Computed values

orthorhombic SnSi3O8 (space group Cmmm, orthorhombic), -2.4% uniaxial deformation along [001] by AM05 => computed smallest direct gap 3.754 eV
tetragonal SnSi4Ge5 (space group I-4, tetragonal), +1% [001] uniaxial strain, lateral dimensions fixed by GLLB-SC => electron effective mass 0.27 electron masses